AlN, Ce_Al, neutral, 1 unpaired electron, 1e20 defects/cm³; HSE06 (partly with r2SCAN force constants) + T-matrix and Boltzmann transport (remark: the same calculation in r2SCAN missed its lab check; leaves out scattering by the defect's spin or reorientation); mean phonon-defect scattering rate from the force-constant change alone (2 THz) 1.6 ns⁻¹; mean phonon-defect scattering rate from the force-constant change alone (3 THz) 11 ns⁻¹; mean phonon-defect scattering rate from the force-constant change alone (4 THz) 74 ns⁻¹; mean phonon-defect scattering rate from the force-constant change alone (6 THz) 200 ns⁻¹; mean phonon-defect scattering rate from the force-constant change alone (8 THz) 110 ns⁻¹; mean phonon-defect scattering rate from the force-constant change alone (12 THz) 43 ns⁻¹
pre-reactive complex for the protonolysis reaction NbF5 + CH3SH → Nb(CH3S)F4 + HF in the gas phase, singlet; PW6B95-D3(BJ)//ωB97X-D3(BJ) (remark: not checked against measurements); enthalpy at 298 K relative to the separated reactants -68.0 kJ/mol
one Zr atom on free-standing monolayer 1T-PtS2 with one S vacancy in the upper face, where it lands from below; r2SCAN+rVV10; Bader charge of Zr 1.63 e; Hirshfeld moment of Zr 0.91 μB; net spin moment 4 μB; shortest Zr-S distance 2.36 Å; shortest Zr-Pt distance 3.02 Å
gaseous AlH2(OSiH3), name: dihydrido(siloxo)aluminium; binary-encounter-Bethe (BEB) theory on G0W0 levels//ωB97X-D3(BJ) (remark: not checked against measurements); total electron-impact ionization cross section at 12 eV 0.119 Å²; total electron-impact ionization cross section at 15 eV 1.28 Å²; total electron-impact ionization cross section at 20 eV 3.70 Å²; total electron-impact ionization cross section at 30 eV 6.89 Å²; total electron-impact ionization cross section at 50 eV 9.15 Å²; total electron-impact ionization cross section at 70 eV 9.47 Å²
interfacial O-vacancy–NH complex at the orthorhombic HfO2(100)/amorphous SiO2 interface, 0.7 Å into the orthorhombic HfO2 from interface 1; r2SCAN meta-GGA (remark: one site in one model; a lower state of another sort isn't counted; the passivant doesn't stay bonded at the defect; includes a wider rearrangement of the stack; its depth differs with its charge; not checked against measurements); binding energy (positive if bound) relative to a free NH radical (Fermi level at the VBM of orthorhombic HfO2) 5.48 eV
Nb (Im-3m), freestanding 1.82 nm thick membrane with (111) surface orientation, made, 19 atomic layers, 300 K, current along [1-21]; PBEsol on rescaled r2SCAN geometries (remark: not checked against measurements; functionals differ widely on its moments); ballistic conductance per width (Fermi level shifted by -0.2 eV) 20.3 G₀/nm; ballistic conductance per width (Fermi level shifted by -0.1 eV) 17.4 G₀/nm; ballistic conductance per width (Fermi level shifted by +0.1 eV) 14.4 G₀/nm; ballistic conductance per width (Fermi level shifted by +0.2 eV) 13.0 G₀/nm
bare W(110), F atom (bonded to 2 W of the surface; one of 3 alike) of the adsorbed product of the step WF4* → WF3* + F* (earlier: WF6 dissociates at its bond to F, then the fragment gives F to the face), coverage 0.88 per nm²; PBEsol ΔSCF on r2SCAN+rVV10 geometries (remark: its lab check passed, but had no case like this; the product may have lower forms); core-level F 1s binding energy (from the Fermi level, calibrated to one measured line) 684.53 eV
monoclinic Ga2O3, Be_Ga-F_O associate, charge 0, on the Ga site with 4 O at 1.84 to 1.87 Å and the O site with 3 Ga at 1.84 to 1.94 Å; r2SCAN meta-GGA; Bader charge of O (mean over 2 atoms 2.0 Å from the defect's centre) -1.42 e; Bader charge of O (one atom 2.2 Å from the defect's centre) -1.44 e; Bader charge of Ga (mean over 2 atoms 2.8 Å from the defect's centre) 2.01 e; Bader charge of Ga (mean over 2 atoms 3.0 Å from the defect's centre) 1.91 e; Bader charge of O (mean over 2 atoms 3.1 Å from the defect's centre) -1.29 e; Bader charge of O (mean over 2 atoms 3.2 Å from the defect's centre) -1.30 e
reaction Pt(CH3)3(Cp)* → Pt(CH3)2(Cp)* + CH3* on Si-terminated PtSi(011) (axes b < a < c) precovered with 2.5 H per nm², 1.58 nm² cell; harmonic transition-state theory on rev-vdW-DF2 (remark: this method missed its lab check on clean surfaces' barriers; only an estimate, as no saddle converged; may be too fast, as any rise to the separated fragments isn't counted); log10 of the forward rate constant in s⁻¹ (200 °C) 8.0; log10 of the forward rate constant in s⁻¹ (300 °C) 8.9; log10 of the forward rate constant in s⁻¹ (400 °C) 9.5
gas-phase abstraction Mo(PhMe)2 + OH → Mo(cyclo[C(CH2)CHCHCHCHCH])(PhMe) + H2O; transition-state theory with Eckart tunneling on PBE0-D3(BJ)//ωB97X-D3(BJ) (remark: not checked against measurements; in ωB97M-V at 300 °C it's limited by collisions, so only an upper bound; overstated, as the saddle lies below the reactants); log10 of the rate constant in cm³ molecule⁻¹ s⁻¹ (100 °C, high-pressure limit) -9.3; log10 of the rate constant in cm³ molecule⁻¹ s⁻¹ (200 °C, high-pressure limit) -9.2; log10 of the rate constant in cm³ molecule⁻¹ s⁻¹ (300 °C, high-pressure limit) -9.2; log10 of the rate constant in cm³ molecule⁻¹ s⁻¹ (400 °C, high-pressure limit) -9.1
amorphous In-Zn-O with In:Zn = 5:1, O atom (bonded to 2 In and 2 Zn at 2.01 to 2.27 Å), defect-free, quenched sample 5; HSE06 on r2SCAN geometries (remark: such values missed their lab check; a learned potential made the glass); quadrupole coupling C_Q of ¹⁷O 3.89 MHz
m-ZrO2, Sc_Zr-H_i associate, charge +1, spin 1/2, about C1 symmetry, nucleus: O with 2 Zr at 2.18 to 2.21 Å and 1 Sc at 2.27 Å, with the most spin; r2SCAN on HSE06 geometries (remark: a lower, rearranged state exists; in a test radical the isotropic part was over 25% off the all-electron value); isotropic ¹⁷O hyperfine coupling a -82.1 MHz; axial ¹⁷O hyperfine coupling b (A∥ = a + 2b) -105 MHz
GaAs (F-43m), As-site P at the As core of the 90° Lomer dislocation, Burgers vector 1/2⟨110⟩, line along ⟨110⟩, glide plane (001), core structure: 5/7 ring, one defect per 16.0 Å of line; HSE06 on r2SCAN geometries (remark: not checked against measurements; the crystal between the cell's cores is strongly sheared); most stable charge state (at the core, Fermi level 47% of the way up the gap) 0.00 e; most stable charge state (in the bulk, Fermi level 47% of the way up the gap) 0.00 e
gas-phase ion-pair formation e⁻ + SiF2(SMe) → SiF2⁻ + SMe⁺ (rearranged) + e⁻; CCSD(T)//ωB97X-D3(BJ) (remark: not checked against measurements); thermochemical threshold energy at 0 K 9.22 eV
Ge_i in amorphous AlN, Fermi level at mid-gap; HSE06 on r2SCAN geometries (remark: not checked against measurements; a learned potential made the glass; no lower charge was tried); most stable charge state 2 e
amorphous Ga-Zn-O with Ga:Zn = 5:1, O atom (bonded to 3 Ga; 3.30 Å from the defect) at an O vacancy (charge +2; the missing O was bonded to 3 Ga; nearest metals Ga at 2.2 Å, Ga at 2.4 Å, Ga at 2.5 Å, Ga at 2.5 Å and Ga at 2.8 Å); r2SCAN meta-GGA (remark: not checked against measurements; a learned potential made the glass; includes a lasting rearrangement of the glass; without the cell's charged background, about 0.2 eV higher per unit of positive charge; with the core hole its sign may differ); initial-state O 1s binding-energy shift (relative to its element's mean in the defect-free film) -0.20 eV; initial-state O 1s binding-energy shift (relative to the same atom without the defect) -0.16 eV
a-InGaZnO (In:Ga:Zn = 1:1:2), O vacancy with one H 3.6 Å away (charge 0; as H on metal; the missing O was bonded to 1 In, 1 Ga and 2 Zn; the metals nearest to the vacant site are In at 2.0 Å, In at 2.0 Å, Zn at 2.1 Å, Ga at 2.6 Å and Zn at 3.3 Å); LAK on r2SCAN geometries (remark: not checked against measurements; a learned potential made the glass; it may ionize in a larger cell; this form is never the stable one in HSE06); standard deviation of the whole ESR pattern from In, Ga and H hyperfine splittings 247.0 mT; standard deviation of the whole ESR pattern from In, Ga and H hyperfine splittings (without the nucleus that adds most) 140.2 mT; participation ratio of the spin (as a share of a cell of about 160 atoms) 0.079
SnS-type SnSiSSe monolayer with an upper Si–Se sublayer and a lower Sn–S sublayer, uniform polarization reversal at fixed lattice, s is the path length over all atoms; r2SCAN+rVV10 (remark: not checked against measurements); polar displacement of the metals along the armchair axis at s = 0.27 Å 0.48 Å; polar displacement of the metals along the armchair axis at s = 0.55 Å 0.29 Å; polar displacement of the metals along the armchair axis at s = 0.86 Å 0.10 Å; polar displacement of the metals along the armchair axis at s = 1.07 Å 0.04 Å; polar displacement of the metals along the armchair axis at s = 1.28 Å 0.02 Å; polar displacement of the metals along the armchair axis at s = 1.62 Å -0.19 Å
TiSi2 (Cmcm), freestanding nanowire (growth direction [001], diameter 1.23 nm), 30 atoms per repeat, as Ti10Si20; RPBE on rescaled r2SCAN geometries (remark: this method missed its lab check on elements' work functions); work function 3.82 eV
tetragonal SrTiO3(001), SrO-ended, hydroxylated and restructured, bearing OH bridged between two Sr as well as lattice OH, with 3.3 OH nm⁻² replaced by F, reaction OH(surface) + 1/2 F2(g) → F(surface) + 1/2 O2(g) + 1/2 H2(g), 1.21 nm² cell; r2SCAN+rVV10 (remark: not checked against measurements); mean reaction energy (from zero up to this coverage) -1.11 eV
amorphous In-Zn oxide (In:Zn = 1:3), Zn atom (bonded to 4 O; 3.76 Å from the defect) at an O vacancy (charge 0; the missing O was bonded to 1 In and 3 Zn; nearest metals Zn at 1.5 Å, Zn at 1.5 Å, In at 2.1 Å, Zn at 2.5 Å and Zn at 3.0 Å); LAK on r2SCAN geometries (remark: such values missed their lab check; a learned potential made the glass; it may ionize in a larger cell); quadrupole coupling C_Q of ⁶⁷Zn 17.7 MHz
amorphous In-Ga-O with In:Ga = 1:5, O atom (bonded to 1 In and 2 Ga; 3.99 Å from the defect) at an O vacancy holding two H (charge +2; as one H on metal and a hydroxyl; the missing O was bonded to 1 In and 2 Ga; nearest metals Ga at 1.8 Å, Ga at 1.9 Å, In at 2.5 Å, Ga at 3.2 Å and Ga at 3.6 Å); LAK on r2SCAN geometries (remark: such values missed their lab check; a learned potential made the glass); quadrupole coupling C_Q of ¹⁷O 4.81 MHz
CdSe (P63mc), Zn replacing Cd at the I_2 fault, (0001) plane,, charge 0; r2SCAN (VASP); relaxation volume (far from the fault) -13.9 Å³
C adatom dangling bond above a second-layer C, backed by three Si, near the SiO2/4H-SiC interface on the polar faces, 0.5 Å into the amorphous SiO2 from interface 1, the Si face, (0001), of 4H-SiC against SiO2, total charge +1, reaction: among the atoms of C-H + H in a bond of the channel, a step that breaks C-H, Si-C and Si-H and forms C-Si and C-H; HISS (remark: one path at one site in one model; the same calculation in HSE06 missed its lab check); energy of the initial state relative to the neutral dangling bond alone, H2 in the gas and a hole at the valence edge of 4H-SiC -2.40 eV; energy of the final state relative to the neutral dangling bond alone, H2 in the gas and a hole at the valence edge of 4H-SiC -5.03 eV